Simulation summary

PdNi5Al6 (#12), -1.5% (010) biaxial strain by DFT (LDA) -> calculated band gap 0.00 eV
Ta4Mo2RuCo (#166), biaxially strained by +2% in the (0001) plane, cell otherwise fixed by DFT-PBEsol -> calculated band gap 0.00 eV
ZnSiS3 (#161), +1% axial strain in the [0001] direction by DFT-PBE -> calculated band gap 0.29 eV
Pb3ZrO5 (I4/mcm), at 3 GPa by DFT-PBEsol -> calculated band gap 1.37 eV